Simulation summary

We ran PBEsol on Ti2GeSiO8 [C2, #5] and found that its calculated max. energy gap near EF is 4.094 eV and its calculated E_gap (HOMO-LUMO) is 4.094 eV.